Rb2H2SeO2Cl4 (Cmc2_1), neutral lithium in an interstitial position (Li_i), 44-atom supercell, referenced to the pure elements / DFT-PBEsol / formation energy -1.58 eV
AgMnInTe3 (P1), neutral silver vacancy (VAg), 36-atom supercell, referenced to the pure elements / DFT-r2SCAN / formation energy 0.80 eV
BaCaBiBr (R-3m), neutral calcium on the bismuth site (CaBi), 32-atom supercell, referenced to the pure elements / DFT-r2SCAN / formation energy 5.49 eV
Sc2RhIn8 (P4/mmm), neutral indium self-interstitial (In_i), 33-atom supercell, referenced to the pure elements / PET-MAD-S 1.6 (machine-learned potential) / formation energy 2.05 eV
MnFeGa2 (P4/mmm), neutral gallium on the manganese site (GaMn), 32-atom supercell, referenced to the pure elements / DFT-r2SCAN / formation energy 1.26 eV
MoVS3Se (Pmm2), neutral Se-on-S antisite (site 3 of 3), 24-atom cell, from the pure elements / rVV10 / formation energy 0.58 eV
Bi2Sb4Se3Te6 (P3m1), neutral Te vacancy (site 1 of 6), 45-atom cell, from the pure elements / r2SCAN+D3(BJ) / formation energy 1.71 eV
Sc2MoAl3 (R-3m), neutral Mo-on-Sc antisite, 24-atom cell, from the pure elements / DFT-HSE06 (remark: doubtful: it includes the strain energy of another functional's geometry) / formation energy 1.90 eV
Fr2NaAsBr6 (Fm-3m), neutral francium vacancy (VFr), 40-atom supercell, referenced to the pure elements / DFT-PBEsol / formation energy 4.65 eV
ZrTaIr6 (P4/mmm), neutral zirconium on the tantalum site (ZrTa), 32-atom supercell, referenced to the pure elements / DFT (LDA) / formation energy -0.20 eV
Rh3Pt5 (C2), neutral platinum vacancy (VPt) (next to 8 Pt and 4 Rh), supercell size: 32 atoms, chemical potential limit: Rh-rich / WC (remark: doubtful: it includes the strain energy of another functional's geometry) / formation energy 1.53 eV
Ga5AlAs2Sb4 (Pm), neutral antimony vacancy (VSb) (site 3 of 4), 24-atom supercell, referenced to the pure elements / PET-MAD-S 1.6 (machine-learned potential) / formation energy 3.27 eV